Computed values

HSE run on monoclinic Pb7 S3 Se1 Te3 (Cm), Pb-site Bi (site 4 of 7), sublattice concentration 1/21 finished: calculated maximum bandgap in the neighbourhood of the Fermi energy = 0.544 eV, calculated gap between the highest occupied and lowest unoccupied levels = 0.000 eV